Simulation summary

Formula & Space group & Functional & Result \\
\hline
AlSc2 & P6_3/mmc, #194 & DFT (r2SCAN) & mean net atomic charge of Sc from Bader analysis 1.20 e; mean net atomic charge of Al from Bader analysis -2.41 e \\
Ga2Nb3 & P4/mbm, #127 & DFT (r2SCAN) & mean net atomic charge of Nb from Bader analysis 0.67 e; mean net atomic charge of Ga from Bader analysis -1.00 e \\